Calculated properties

crystal  case  theory  mean Be bond length [Å]
wurtzite GaN with Be on 16.7% of the cation sites and Zr on 16.7% of the cation sites  stress-free, one quasi-random Ga32Be8Zr8N48 cell  r²SCAN+rVV10  1.815